When a parallel bilayer of H-MoTe2 in AbA AbA stacking (compressive normal stress of 2 GPa across the layers, letters run bottom to top, capital letters denote anions) is calculated with DFT-LDA (remark: not checked against measurements), the ΔH relative to AbA BcB is 193.02 meV per unit cell and the interlayer distance between facing atomic planes is 3.869 Å.

We ran DFT-LDA on an R-type WS2 homobilayer midway between the AbA BcB and AbA CaC registries (compressive normal stress of 2 GPa across the layers, letters run bottom to top, capital letters denote anions) (remark: not checked against measurements) and found that its ΔH relative to AbA BcB is 31.50 meV per unit cell and its interlayer distance between facing atomic planes is 2.869 Å.